Calculated properties

PBEsol on HSE06 geometries run on bixbyite In₂O₃, Li at the In position, charge -1, spin 1/2, on the In site with 6 O at a mean 2.19 Å, about C1 symmetry, nucleus: In with 6 O at 2.13 to 2.28 Å, 4.77 Å from the atom with the most spin (remark: this charge is never the stable one) finished: quadrupolar coupling constant C_Q of ¹¹⁵In = -93.0 MHz, atomic spin population (Voronoi partitioning) = 0.002 electrons
DD-PBE0 on HSE06 geometries run on InGaZnO4 (P2/m), Cr on Ga's site, Ga and Zn ordered in rows, charge +2, spin 1/2, about Cs symmetry, nucleus: In with 6 O at 2.13 to 2.27 Å, 3.61 Å from the atom with the most spin, mean of 2 alike (remark: the sign means little, as η is near 1) finished: quadrupolar coupling constant C_Q of ¹¹⁵In = 159 MHz